hexagonal Mg2TaAlB8 (P6/mmm)
functional: DFT-PBEsol
electronic DOS in a window of about ±0.4 eV centered on the Fermi energy: 0.150 states/eV per atom
VRH shear modulus G: 151.8 GPa
aggregate Young's modulus Y (VRH): 360.1 GPa
elastic stiffness coefficient c11: 580.5 GPa
elastic stiffness coefficient c12: 65.13 GPa
elastic stiffness coefficient c13: 23.76 GPa

monoclinic NbWRuC3 (Cm)
functional: DFT-HSE06
calculated band gap Eg: 0.00 eV

trigonal AlBPSb (P3m1), -1% isotropic strain within the (0001) plane
functional: SevenNet-l3i5 (machine-learned potential)
volume per atom: 19.3 Å³/atom

hexagonal TiZnGe (P-6m2)
functional: DFT-r2SCAN
remark: without LO-TO splitting
highest optical phonon frequency at Γ: 258 cm-1

tetragonal BeCN2 (I-4m2), +2% [001] uniaxial strain, lateral dimensions fixed
functional: PET-OMat-S (machine-learned potential)
frequency of the lowest Γ-point optical mode (negative values denote imaginary frequencies): 350.1 cm-1

monoclinic Cu4SiGeSe6 (Cm)
functional: DFT-PBEsol
volume per atom: 20.7 Å³/atom

tetragonal CaLa2In (P4/mmm)
functional: DFT-PBEsol
remark: without LO-TO splitting
highest optical phonon frequency at Γ: 149 cm-1

Y2OSeF2 (R-3m)
functional: DFT-HSE06
ρ: 5.530 g/cm^3
⟨dNN⟩: 2.375 angstrom
a: 3.900 angstrom
lattice parameter c: 42.51 angstrom
mean radius of the first coordination shell around the yttrium site: 2.341 angstrom

hexagonal TaHfInC (P-6m2), fixed TaNbInC cell
functional: DFT-r2SCAN
ρab (phonon-limited, 300 K): 21.14 μΩ·cm
phonon contribution to the c-axis resistivity at room temperature: 37.91 μΩ·cm
λ: 0.280
mean free path of electrons at room temperature: 9.504 nm

rhombohedral In3Ga3Al2P8 (R3m)
functional: DFT-PBEsol
volume per atom: 22.1 Å³/atom

Pb2H2O2ClBr (P3m1)
functional: DFT-PBEsol
incompressibility: 42 GPa

monoclinic NaTaOCl4 (C2), -2.4% biaxial strain in (100), no Poisson relaxation
functional: HSE06+D3(BJ)
calculated band gap Eg: 4.02 eV

hexagonal MoCu3 (P6_3/mmc)
functional: DFT-PBEsol
volume per atom: 12.5 Å³/atom

Ti6SnSb2 (P-62m)
functional: BLYP
remark: doubtful: the average over energy may be far from the value at the Fermi level itself, and can even change the other way
electronic DOS in a window of about ±0.2 eV centered on the Fermi energy: 0.747 states/eV per atom

orthorhombic Al2Ir (Pmmm)
functional: BEEF-vdW
electronic DOS in a window of about ±0.2 eV centered on the Fermi energy: 0.330 states/eV per atom

cubic CaLaAuZn (F-43m)
functional: vdW-DF-cx
enthalpy of formation: -0.56 eV atom⁻¹

Ti6Ga2C (P4/mmm), -1% uniaxial strain along [001]
functional: DFT-r2SCAN
remark: without LO-TO splitting
highest optical phonon frequency at Γ: 696 cm-1

tetragonal NaAg4I5 (I4/mmm)
functional: DFT-PBEsol
frequency of the lowest Γ-point optical mode (negative values denote imaginary frequencies): 18.57 cm-1
average high-frequency dielectric constant: 7.115
n_avg (long-wavelength limit, mean over directions): 2.667

tetragonal Co2NiAl (P4/mmm), -3% [110] uniaxial strain
functional: HSE03
electronic DOS in a window of about ±0.2 eV centered on the Fermi energy: 0.312 states/eV per atom
spin polarisation of the electronic states near the Fermi level: -1.49 %
highest spin moment of any atom: 1.992 μB
E_strain: 13.16 meV/atom
uniaxial stress (+ tensile, − compressive): -12.23 GPa

monoclinic La2Rh2Ag (P2/m), +2.4% biaxial strain in (001), no Poisson relaxation
functional: DFT-r2SCAN
electronic DOS in a window of about ±0.2 eV centered on the Fermi energy: 0.540 states/eV per atom
E_strain: 15.48 meV/atom
average in-plane normal stress (+ tensile, − compressive): 4.008 GPa

Rb2Li2SiO4 (C2/m)
functional: SCAN
hole effective mass (harmonic mean over directions): 2.057 m₀

Mo4W5 (P-3m1), +4.5% shear strain between [1-100] and [0001]
functional: DFT-r2SCAN
remark: doubtful
E_strain: 15.29 meV/atom

Ga5P2As2Sb (R3m), -0.5% biaxial strain in the (10-10) plane
functional: DFT (LDA)
calculated band gap Eg: 0.00 eV

trigonal LiInTe2 (P-3m1), -0.75% [11-20] uniaxial strain
functional: DFT (LDA)
E_strain: 0.298 meV/atom
uniaxial stress (+ tensile, − compressive): -0.437 GPa